compound & space group & method & remark & heat of formation [eV per atom] \\
\hline
SnBr2O3S2 & P3121 & rev-vdW-DF2 & - & -0.82 \\
Mo4Se6TeS & P1 & rev-vdW-DF2 & doubtful: it includes the strain energy of another functional's geometry & -0.53 \\